Computed values

harmonic transition-state theory on rev-vdW-DF2 predicts that the reaction SiI* → I* + Si* on Si-terminated hexagonal MoSi2(10-11) (remark: this method missed its lab check on barriers; the barrier may be too low, as DFT didn't follow the whole path) has a log10 of the forward rate constant in s⁻¹ at 200 °C of 8.5, a log10 of the forward rate constant in s⁻¹ at 300 °C of 9.2 and a log10 of the forward rate constant in s⁻¹ at 400 °C of 9.7. harmonic transition-state theory on rev-vdW-DF2 predicts that dissociation of adsorbed Al(CH3)ClF into adsorbed Al(CH3)F and an adsorbed Cl atom on Al-terminated γ-TiAl(110) (remark: this method missed its lab check on barriers) has a log10 of the forward rate constant in s⁻¹ at 200 °C of 10.2, a log10 of the forward rate constant in s⁻¹ at 300 °C of 10.6, a log10 of the forward rate constant in s⁻¹ at 400 °C of 11.0, a lg(k_rev/s⁻¹) at 300 °C, site-normalised, unit coverages of 12.0 and a log10 γ at 300 °C, γ = reaction probability per gas-surface collision of 0.0. harmonic transition-state theory on RPBE//rev-vdW-DF2 gives *CHCHCHCHC + *O → *CHCCHCHC + *OH on Ru(10-11) a log10 of the forward reaction rate per site in s⁻¹ at unit coverages and 200 °C of -3.6, a log10 of the forward reaction rate per site in s⁻¹ at unit coverages and 300 °C of -0.7, a log10 of the forward reaction rate per site in s⁻¹ at unit coverages and 400 °C of 1.5 and a lg(k_rev/s⁻¹) at 300 °C, site-normalised, unit coverages of 3.2. harmonic transition-state theory on optB88-vdW//rev-vdW-DF2 gives the reaction NH3* + I* → NH2* + HI* on Mo/N-terminated β-Mo2N(001) (remark: the same calculation in rev-vdW-DF2 missed its lab check on barriers; the program warned about an electronic state) a log10 of the forward reaction rate per site in s⁻¹ at unit coverages and 200 °C of -10.9, a log10 of the forward reaction rate per site in s⁻¹ at unit coverages and 300 °C of -6.8 and a log10 of the forward reaction rate per site in s⁻¹ at unit coverages and 400 °C of -3.9.